{"compound": "Zr2CoB6", "space_group": "Pbam", "method": "DFT (r2SCAN)", "E_form [eV/atom]": -0.76}
{"compound": "tetragonal CaYAgZn intermetallic", "space_group": "P4mm", "method": "DFT (r2SCAN)", "E_form [eV/atom]": -0.31}
{"compound": "La6MgZn5", "space_group": "Immm", "method": "DFT (r2SCAN)", "E_form [eV/atom]": -0.29}
{"compound": "SrPdScSe3", "space_group": "Cmcm", "method": "DFT (r2SCAN)", "E_form [eV/atom]": -1.58}
{"compound": "monoclinic YPdF7 (yttrium palladium fluoride)", "space_group": "P21/c", "method": "DFT (r2SCAN)", "E_form [eV/atom]": -2.79}
{"compound": "BaGa2O4", "space_group": "Cc", "method": "DFT (r2SCAN)", "E_form [eV/atom]": -2.40}
{"compound": "triclinic NbOF3 (niobium oxide trifluoride)", "space_group": "P-1", "method": "r2SCAN+rVV10", "E_form [eV/atom]": -3.22}
{"compound": "monoclinic Sr2PtSn3 intermetallic", "space_group": "Cm", "method": "DFT (r2SCAN)", "E_form [eV/atom]": -0.73}
{"compound": "Pu7SbBr12", "space_group": "R-3", "method": "r2SCAN+U", "E_form [eV/atom]": -1.79}
{"compound": "monoclinic La2CuPtO6 (lanthanum copper platinum oxide)", "space_group": "P21/c", "method": "DFT (r2SCAN)", "E_form [eV/atom]": -2.26}
{"compound": "monoclinic Sc2Zr3TaN6 (scandium zirconium tantalum nitride)", "space_group": "C2/m", "method": "DFT (r2SCAN)", "E_form [eV/atom]": -1.91}
{"compound": "monoclinic Cs3Al2Bi3 intermetallic", "space_group": "P21/m", "method": "r2SCAN+rVV10", "E_form [eV/atom]": -0.44}